Computed values

Calculations on K₂HgTiSe₄ (space group I4̄2m) with HSE12 yield a theoretical band gap of 2.82 eV. With GLLB-SC, we obtain for ferruccite (NaBF4) (space group Cmcm) (+1.2% uniaxial strain along [001]) a theoretical band gap of 14.49 eV. With HISS, we obtain for Ag₂CuAl₂ (space group I4/mmm) a theoretical band gap of 0.00 eV. With DD-r2SCANH, we obtain for HfTiNi₂Si₂ (space group R3m) (-1% (0001) biaxial strain) a theoretical band gap of 0.99 eV. With r2SCAN meta-GGA, we obtain for SrCu₂GeSe₄ (space group I4̄2m) a theoretical band gap of 0.58 eV. Calculations on Sr₂Pb₂Mg₂P₂BiSb (space group Cm) (keeping the Sr₂Ca₂Mg₂P₂BiSb lattice) with r2SCAN meta-GGA yield a theoretical band gap of 0.65 eV. Calculations on InSb₄Te₇ (space group P3̄m1) with MS2 yield a theoretical band gap of 0.00 eV. Calculations on Hf₂TaSe₄Te₂ (space group C2/m) (applied [010]–[001] shear of +1.5%) with MS0 yield a theoretical band gap of 0.00 eV. In the lab, Sb2Se3 (phase not stated) shows a band gap of 1.2 eV (direct, approximate). With r2SCAN meta-GGA, we obtain for rhombohedral Sb₂Se₃ a theoretical band gap of 0.17 eV. Calculations on Cs₂La₂TeSe₃ (space group P3m1) (+3% (112̄0) biaxial strain) with GW (G0W0@HSE06) yield a theoretical band gap of 2.77 eV. With HSEsol, we obtain for Bi₃SbSeTe₅ (space group Pm) (+1% (001) biaxial strain, out-of-plane dimension fixed) a theoretical band gap of 0.53 eV. Calculations on HfPdCu (space group I4mm) with HISS yield a theoretical band gap of 0.00 eV.